Computed values

D023 hafnium trialuminide [I4/mmm], -2% uniaxial strain along [001] / PBEsol / volume per atom: 16.6 Å^3/atom
InGaAlN3 [Cc] / PET-OMAD-S (machine-learned potential) / volume per atom: 12.3 Å^3/atom
LiSr2CoN2 [P42/mnm], spins alternating (001) planes / PBE / largest local magnetic moment (spin contribution): 1.498 μ_B / energy relative to the ferromagnetically initialized state: 17.61 meV per Co atom
GdAgGe [P-62m], +1.6% biaxial strain in the (0001) plane / PET-OMat-S (machine-learned potential) / strain energy per atom: 3.187 meV atom⁻¹ / mean biaxial stress (tension positive): 1.441 GPa
MoCoNiSi6 [I4mm], +3% biaxial strain in the (001) plane / WC / electronic DOS in a window of about ±0.2 eV centered on the Fermi energy: 0.368 states/eV per atom
Ge2Bi3SbTe8, isolated sheet, -3% biaxial strain in its plane / PBEsol / EA: 3.82 eV
TiVC2 [Fd-3m] / PBEsol / electronic DOS in a window of about ±0.4 eV centered on the Fermi energy: 0.408 states/eV per atom
Co3Sn2S2 [R-3m] / SevenNet-0 (machine-learned potential) / enthalpy of formation: -0.37 eV per atom
Al3As2Sb [P3m1] / LDA / volume per atom: 24.3 Å^3/atom
arsenic, isolated sheet / PBEsol / lattice parameter a: 3.695 Å / unit cell dimension b: 4.448 Å / average distance from each atom to its closest neighbor: 2.457 Å / vertical distance between the top and bottom atoms: 2.398 Å
ordered MoSe1.5Te0.5, isolated sheet / r²SCAN (remark: doubtful) / EA: 3.77 eV
zirconium diselenide [P-3m1], at 3 GPa / GFN1-xTB (tight binding) (remark: doubtful: it relaxed to a cell whose proportions differ from the given one's by over 8%) / K0: 57 GPa
ordered Mg0.5Zn0.5Si0.5Ge0.5O3 [R3], +0.5% uniaxial strain along [0001] / PBE / me*: 0.32 m_0
PdPt4Ni3 [P4mm] / PET-OMat-S (machine-learned potential) / isotropic shear modulus μ (Hill approximation): 72.97 GPa / Young's modulus E in the Hill approximation: 196.5 GPa / elastic tensor component C11: 288.1 GPa / elastic tensor component C12: 181.8 GPa / elastic tensor component C13: 179.9 GPa / elastic tensor component C33: 259.8 GPa
KBiV2O7 [Pmc21] / r²SCAN / largest local magnetic moment (spin contribution): 0.000 μ_B
MnAl2Te4 [Fmm2], -2.4% biaxial strain in the (001) plane, other dimensions held / PBEsol / total magnetic moment per atom: 0.00 Bohr magnetons per atom